Mn6Pd5Ni [Immm] by DFT (r2SCAN) (remark: not the ground state) → density of states within about 0.4 eV of the Fermi level 0.372 states/eV per atom, spin polarisation near the Fermi level -25.39 %, largest spin moment on one atom 4.178 μB